InSiP3 [Pnma], C on P's site, site 4c at 0.13 0.25 0.1
functional: HSE06
transition level above valence band (0/-1): 0.02 eV
transition level below conduction band (0/-1): 0.49 eV

tetragonal AlInAg2Se4 [I-4, #82], N on the Se site
functional: r²SCAN+rVV10 with HSE06 band edges
transition level above valence band (0/-1): 0.46 eV
transition level below conduction band (0/-1): 1.15 eV